Task: estimate the PET-OMAD-S (machine-learned potential) result for tetragonal SrPtSi3 [I4mm, #107].
Answer: lowest optical phonon at the zone centre (negative if imaginary) 116.7 cm⁻¹